DFT results

We ran HSE06 on r²SCAN+rVV10 geometries on HfO2 in the tetragonal P42/nmc phase (clamped to the polar phase's (101) plane at -1% biaxial strain, in its own lowest orientation) (remark: the same calculation in r2SCAN+rVV10 missed its lab check) and found that its energy relative to the polar Pca21 film is 79.5 meV per formula unit.